Q: What does LC-ωPBE-D3(BJ)/SMD//B3LYP-D4 with no outer waters give for the reduction [Sn(OH)5(H2O)]⁻ + 2 H⁺ + 2 e⁻ → [Sn(OH)3]⁻ + 3 H2O in aqueous solution (remark: the same calculation in ωB97M-V/SMD missed its lab check; the method's mean absolute error on like measurements is 0.44 V)?
A: The standard reduction potential vs SHE is 0.18 V.

Q: What does PBE0-D3(BJ)/SMD//B3LYP-D4 with no outer waters and a literature proton hydration energy give for the aqueous half-reaction [Fe(NH3)6]³⁺ + e⁻ ⇌ [Fe(NH3)6]²⁺ (remark: the same calculation in ωB97M-V/SMD missed its lab check; the method's mean absolute error on like measurements is 0.38 V)?
A: The standard reduction potential vs SHE is 0.92 V.

Task: estimate the ωB97M-V/C-PCM//B3LYP-D4 with no outer waters result for the aqueous half-reaction [VO3Cl]²⁻ + H2O + H⁺ + e⁻ ⇌ [VOCl(OH)3]²⁻ (remark: the same calculation in ωB97M-V/SMD missed its lab check).
Answer: standard reduction potential vs SHE 0.75 V

Q: What does PBE0-D3(BJ)/SMD//B3LYP-D4 with 12 explicit outer waters give for the aqueous half-reaction [Cu(C2H2O2S)(H2O)3] + e⁻ ⇌ [Cu(C2H2O2S)(H2O)2]⁻ + H2O (ligand, in any protonation state: thioglycolate) (remark: the method's mean absolute error on like measurements is 0.19 V)?
A: The standard reduction potential vs SHE is 0.09 V.

Q: What does ωB97M-V/SMD//B3LYP-D4 with 12 explicit outer waters plus a DLPNO-CCSD(T) correction found without them give for the aqueous half-reaction [SnF2(OH)4]²⁻ + 2 H⁺ + 2 e⁻ ⇌ [SnF2(OH)2]²⁻ + 2 H2O (remark: the method's mean absolute error on like measurements is 0.09 V)?
A: The standard reduction potential vs SHE is -0.12 V.

Q: What does ωB97M-V/C-PCM//B3LYP-D4 with no outer waters give for the aqueous half-reaction [Cu(OH)(H2O)5]⁺ + H⁺ + e⁻ ⇌ [Cu(H2O)4]⁺ + 2 H2O (remark: the same calculation in ωB97M-V/SMD missed its lab check)?
A: The standard reduction potential vs SHE is 1.02 V.

Q: What does PBE0-D3(BJ)/SMD//B3LYP-D4 with 12 explicit outer waters give for the aqueous half-reaction [TeO(OH)5]⁻ + 2 H⁺ + 2 e⁻ ⇌ [TeO2(OH)(H2O)]⁻ + 2 H2O (remark: the method's mean absolute error on like measurements is 0.19 V)?
A: The standard reduction potential vs SHE is 1.01 V.

Task: estimate the r²SCAN-D4/SMD//B3LYP-D4 with no outer waters result for the aqueous half-reaction [Sn(H2PO4)(OH)3(H2O)2] + 2 H⁺ + 2 e⁻ ⇌ [Sn(HPO4)(H2O)3] + 2 H2O (ligand, in any protonation state: phosphate) (remark: the same calculation in ωB97M-V/SMD missed its lab check; the method's mean absolute error on like measurements is 0.26 V).
Answer: standard reduction potential vs SHE 0.26 V